First-principles data

1. orthorhombic CaMgAsI (Pmm2): PBE ΔHf -0.92 eV atom⁻¹